DFT results

TaSiCSn [Pmm2, orthorhombic], [001] axis strained uniaxially by -1% / r²SCAN / average DOS within approximately ±0.2 eV of the Fermi level: 0.592 states/eV per atom
rock salt hafnium monocarbide / PBE+SOC / average DOS within approximately ±0.2 eV of the Fermi level: 0.139 states/eV per atom
WNi$_2$Al intermetallic [Fm$\bar{3}$m, cubic] / PW91 / average DOS within approximately ±0.2 eV of the Fermi level: 0.667 states/eV per atom / Fermi-surface average of v$_F$: 3.840 10⁵ m/s
zirconium vanadium tungsten selenide (Zr$_2$VWSe$_8$), sheet, strained +3.6% along both in-plane axes / PBEsol (remark: not the ground state) / average DOS within approximately ±0.2 eV of the Fermi level: 0.648 states/eV per atom / spin polarization around the Fermi energy: 38.03 % / largest local magnetic moment (spin contribution): 1.340 Bohr magnetons / E(ε) − E(0): 21.01 meV per atom / mean in-plane 2D stress (positive = tensile): 2.371 N/m
ScHfFe4 [F-43m], +3% biaxial strain in the (110) plane / PBEsol / average DOS within approximately ±0.2 eV of the Fermi level: 0.749 states/eV per atom / spin polarization around the Fermi energy: 13.23 % / largest local magnetic moment (spin contribution): 1.766 Bohr magnetons / avg. in-plane stress (+ = tension): 7.898 GPa
collapsed tetragonal Ca122 / PBEsol / average DOS within approximately ±0.2 eV of the Fermi level: 0.490 states/eV per atom
rock salt indium monotelluride / r2SCAN+D3(BJ) / average DOS within approximately ±0.2 eV of the Fermi level: 0.453 states/eV per atom / Fermi-surface average of v$_F$: 9.987 10⁵ m/s
titanium palladium silicide (TiPdSi$_2$) [P2$_1$/m, monoclinic], at 3 GPa / PBEsol / average DOS within approximately ±0.2 eV of the Fermi level: 0.327 states/eV per atom
WC-type MoN [P-6m2] / PBE / average DOS within approximately ±0.2 eV of the Fermi level: 0.565 states/eV per atom / Fermi-surface average of v$_F$: 6.115 10⁵ m/s
Sn$_2$Hg$_2$Se$_3$Te [Pmmm, orthorhombic] / PBE / average DOS within approximately ±0.2 eV of the Fermi level: 0.274 states/eV per atom
bismuth niobium selenide (BiNbSe$_4$) [P$\bar{6}$m2, hexagonal], -3.6% biaxial strain parallel to (0001) / PBE+D3(BJ) / average DOS within approximately ±0.2 eV of the Fermi level: 0.838 states/eV per atom / E(ε) − E(0): 22.56 meV per atom / avg. in-plane stress (+ = tension): -3.991 GPa
Hg2H [P-3m1], on the lattice of Ag2H / PBE / average DOS within approximately ±0.2 eV of the Fermi level: 0.292 states/eV per atom / Fermi-surface average of v$_F$: 11.44 10⁵ m/s
lanthanum copper silicide (LaCu$_2$Si$_2$) [I4/mmm, tetragonal], [110] axis strained uniaxially by +3% / PBEsol / average DOS within approximately ±0.2 eV of the Fermi level: 0.288 states/eV per atom / E(ε) − E(0): 6.251 meV per atom
lead ruthenium oxide (PbRuO$_3$) [Pm$\bar{3}$m, cubic] / PBE / average DOS within approximately ±0.2 eV of the Fermi level: 0.528 states/eV per atom / spin polarization around the Fermi energy: -8.53 % / largest local magnetic moment (spin contribution): 0.801 Bohr magnetons
cobalt platinum silicide (Co$_2$PtSi$_6$) [P$\bar{3}$m1, trigonal], cell parameters taken from Co$_2$NiSi$_6$ / r²SCAN / average DOS within approximately ±0.2 eV of the Fermi level: 0.192 states/eV per atom
Co$_2$AgCu$_3$ intermetallic [Pm, monoclinic], cell parameters taken from Pt$_2$AgCu$_3$ / LDA / average DOS within approximately ±0.2 eV of the Fermi level: 1.021 states/eV per atom / spin polarization around the Fermi energy: -64.01 % / largest local magnetic moment (spin contribution): 1.634 Bohr magnetons
Pt$_2$CuAl intermetallic [P4/mmm, tetragonal] / r2SCAN+rVV10 / average DOS within approximately ±0.2 eV of the Fermi level: 0.185 states/eV per atom / Fermi-surface average of v$_F$: 6.343 10⁵ m/s
molybdenum titanium nitride (MoTiN$_2$) [P$\bar{6}$m2, hexagonal] / AM05 / average DOS within approximately ±0.2 eV of the Fermi level: 0.579 states/eV per atom / Fermi-surface average of v$_F$: 2.734 10⁵ m/s
HfPtSe$_2$Te$_2$ [P2/m, monoclinic], at 4 GPa / r2SCAN+rVV10 / average DOS within approximately ±0.2 eV of the Fermi level: 0.236 states/eV per atom
ilmenite TiFeO3 [R-3] / optB88-vdW / average DOS within approximately ±0.2 eV of the Fermi level: 0.462 states/eV per atom / spin polarization around the Fermi energy: -100 % / largest local magnetic moment (spin contribution): 3.551 Bohr magnetons; vs experiment: ordered moment 4 μB (for Fe, approximate, neutron diffraction)
Fe$_2$Pt$_3$ intermetallic [R$\bar{3}$m, rhombohedral], -0.5% biaxial strain parallel to (0001) / LDA / average DOS within approximately ±0.2 eV of the Fermi level: 1.247 states/eV per atom / spin polarization around the Fermi energy: -2.44 % / largest local magnetic moment (spin contribution): 2.369 Bohr magnetons / E(ε) − E(0): 1.122 meV per atom / avg. in-plane stress (+ = tension): -2.400 GPa
RuB2 [Pmmn], -2.4% uniaxial strain along [100] / LDA / average DOS within approximately ±0.2 eV of the Fermi level: 0.197 states/eV per atom
palladium telluride (Pd$_3$Te) [Fm$\bar{3}$m, cubic] / PBE / average DOS within approximately ±0.2 eV of the Fermi level: 0.434 states/eV per atom / Fermi-surface average of v$_F$: 6.840 10⁵ m/s
Co$_2$CuAl intermetallic [P$\bar{6}$m2, hexagonal] / WC / average DOS within approximately ±0.2 eV of the Fermi level: 1.183 states/eV per atom / Fermi-surface average of v$_F$: 2.060 10⁵ m/s / spin polarization around the Fermi energy: -56.33 % / largest local magnetic moment (spin contribution): 1.204 Bohr magnetons